DFT results

According to DFT-r2SCAN, HfZrCSe (P6̄m2) has an ε″ (interband, 3 eV) of 7.7 and an ε″ (interband, 5 eV) of 10. At the DFT-r2SCAN level, AuGeS (Amm2) shows an ε″ (interband, 0.5 eV) of 0.28, an ε″ (interband, 0.75 eV) of 2.5, an ε″ (interband, 1 eV) of 4.0, an ε″ (interband, 1.25 eV) of 4.2, an ε″ (interband, 1.5 eV) of 3.9 and an ε″ (interband, 2 eV) of 3.2.